At the DFT (PBEsol) level, diffusion of Zn along the Σ11 (113)[1-10] symmetric tilt GB in fcc Ir (remark: the same calculation in r2SCAN missed its lab check) shows a segregation energy from its most stable site in bulk Ir (negative if bound) of -0.26 eV.
At the HSE06 (partly with r²SCAN force constants) + T-matrix and Boltzmann transport level, yttrium substituting for silicon (Y_Si) in 3C-SiC (neutral charge state with 1 unpaired electron) (remark: the same calculation in r2SCAN missed its lab check; leaves out scattering by the defect's spin or reorientation; may not be converged in the phonon mesh; from a small supercell, whose images affect the defect strongly) shows a lattice thermal conductivity at 300 K (1e17 defects/cm³) of 536 W/(m K), a lattice thermal conductivity at 300 K (1e18 defects/cm³) of 502 W/(m K), a lattice thermal conductivity at 300 K (1e19 defects/cm³) of 384 W/(m K) and a lattice thermal conductivity at 300 K (1e20 defects/cm³) of 189 W/(m K).
According to DFT (r2SCAN), an In atom (bonded to 5 O; 3.94 Å from the defect) at an O vacancy (charge 0; the missing O was bonded to 2 In and 1 Ga; nearest metals In at 1.7 Å, In at 1.9 Å, Ga at 2.0 Å, In at 3.6 Å and In at 3.8 Å) in amorphous In-Ga-O with In:Ga = 2:1 (remark: not checked against measurements; a learned potential made the glass; with the core hole its sign may differ) has an initial-state In 1s binding-energy shift (relative to its element's mean in the defect-free film) of -0.05 eV and an initial-state In 1s binding-energy shift (relative to the same atom without the defect) of -0.16 eV.
At the PBE0-D3(BJ) on r²SCAN+rVV10 geometries level, one Kr atom in non-crystalline MgSiO3 (at one cell's bottleneck, in a ring of 3 Mg, 6 Si and 9 O atoms, centred 1.11 Å from the nearest atom of the undisturbed glass, closest contact Kr to O 2.61 Å) (remark: not checked against measurements; a learned potential made the glass; bonds of the glass change; a lower path may be missing) shows a barrier to permeation (highest point of the easiest path through the glass, relative to the free gas) of 4.24 eV and a barrier to diffusion (highest point of the easiest path through the glass, relative to the lowest site) of 3.16 eV.
According to r²SCAN with semicore states, an In atom (bonded to 5 O at 2.06 to 2.35 Å) in a-InGaZnO (In:Ga:Zn = 2:1:2) (defect-free, melt-quenched sample 5) (remark: such values missed their lab check, which had only other elements; a learned potential made the glass) has a quadrupole coupling C_Q of ¹¹⁵In of -244 MHz.
According to rev-vdW-DF2, the surface reaction Al(N(CH3)2)3(ads) + NiCl2(ads) → Al(N(CH3)2)3Cl(ads) + NiCl(ads) on Al-terminated Ni2Al3(10-11) has a Ni-Cl distance in the transition state (breaking bond) of 4.12 Å, a Al-Cl distance in the transition state (forming bond) of 2.68 Å, a magnitude of the transition state's imaginary frequency (rigid slab) of 42 cm-1, a net Bader charge on the adsorbate in the transition state of -3.60 e and a zero-point correction to the forward barrier of 0.04 eV.
According to r²SCAN ΔSCF on r²SCAN+rVV10 geometries, a C atom (in C5HF6O2; bonded to H and 2 C) of reacted hexafluoroacetylacetone (enol) (split into C5HF6O2 (on In) and H (on O)) on hydroxylated bixbyite In2O3(111), with 3.4 bridging OH per nm² (coverage 0.56 per nm²) (remark: not checked against measurements; other products may be lower) has a core-level C 1s binding-energy shift (relative to C bonded to H and 2 C in gaseous Hhfac) of -2.41 eV, an initial-state part of the C 1s shift (relative to C bonded to H and 2 C in gaseous Hhfac) of -1.02 eV and a final-state (screening) part of the C 1s shift (relative to C bonded to H and 2 C in gaseous Hhfac) of -1.39 eV.
At the DFT (r2SCAN) level, substitutional vanadium in diamond (C) (net magnetization 0 μB (q = +1), 1 μB (q = 0)) (remark: this method missed its lab check) shows a transition level above valence band (+1/0) of 0.99 eV and a transition level below conduction band (+1/0) of 3.37 eV.
According to PBE0-D3(BJ)/SMD//B3LYP-D4, the aqueous cleavage of the Si-N bond of Si(NH2)(OH)2-N(SiH3)2 (a cluster model of silicon nitride) by water (helped by NH3) (3 further explicit waters, etchant at 1 mol/L, associative path) (remark: this method missed its lab check; in ωB97M-V/SMD it lies below a neighboring minimum, so is no barrier from that side) has a Gibbs energy of the third transition state relative to the separated reactants (H transfer, 25 °C) of 50.0 kJ/mol and a Gibbs energy of the fourth transition state relative to the separated reactants (Si-N breaks and H transfer, 25 °C) of 53.9 kJ/mol.
At the HSE06-D3(BJ)//r²SCAN+rVV10 level, the reaction GaCl3* + DME(g) → GaCl3(DME)* (DME = 1,2-dimethoxyethane) at a top Ga atom (originally bonded to 3 O) on bare β-Ga2O3(010) (1.37 nm² cell) (remark: not checked against measurements; a state may be metastable; the surface is metastable, as it has a lower form) shows a reaction energy of the ligand's uptake of -0.93 eV.
According to HISS, Sn in place of Ga near the interface of amorphous SiO2 atop amorphous InGaZnO4 in model 2 (a-InGaZnO4 side, 3.9 Å from interface 1, site with 4 O nearest neighbors) (remark: one site in one model; shallow levels aren't counted) has a stable charge across the gap of amorphous InGaZnO4 of 1 e.
According to r²SCAN+rVV10, Ge(111):H (one H per top Ge atom) after 4.8 nm⁻² of the H is displaced by Br (A = 1.25 nm² per surface cell) has a number of broken back bonds in the cell of 0.
According to RPBE//r²SCAN+rVV10, the reaction N(g) → N(surface) on rearranged form of bare C54-TiSi2(001), after adsorbing 15.3 N per nm² (A = 1.57 nm² per surface cell) (remark: not checked against measurements; a rebuilt layer, which a real surface needn't reach) has a mean reaction energy (from zero up to this coverage) of -6.07 eV.
According to r²SCAN+rVV10, GaN, layered hexagonal, buckling suppressed by constraint, cation-site dopants Zn (12.5%) and W (4.17%) (no applied stress, one SQS realization with cell contents Ga40Zn6W2N48) has a mean Bader charge of Ga of 1.70 e, a mean Bader charge of Zn of 1.14 e, a mean Bader charge of W of 2.51 e and a mean Bader charge of N of -1.66 e.
According to r²SCAN+rVV10, the band of the rock of CH3 bonded to N (mixed with the bend of OH bonded to two Al; antisymmetric N-C stretch of CH3 bonded to N; the 2nd highest in wavenumber of 3 such; 2 modes per cell) at the reacting site after the step O-H* + SiMe2(NMe2)2 → O-SiMe2(NMe2)* + HNMe2 on surface-hydroxylated α-Al2O3(0001) with bridge-bonded OH at an areal density of 15.3 nm⁻² (A_cell = 1.4 nm²) (remark: such values missed their lab check in r2SCAN+rVV10; the product may have lower forms) has a harmonic wavenumber of the band's lowest mode of 1156 cm-1 and a harmonic wavenumber of the band's highest mode of 1180 cm-1.
According to r²SCAN+rVV10, the reaction La-O + CH3OH → La-OCH3 + H-O of one molecule with one La-O bond in non-crystalline La2Si2O7 (at one 2.36 Å bond picked for a low transition state, with the attacked La bonded to 6 O, and the leaving O to 1 Si and 2 La at angles of 101° and 165° to the bond, with the molecule beside it, before it reacts) (remark: a learned potential made the glass; other bonds change too) has a Bader charge of the attacked La of 2.18 e, a Bader charge of the leaving O of -1.55 e, a Bader charge of the molecule's O of -1.25 e and a Bader charge of the transferred H of 0.66 e.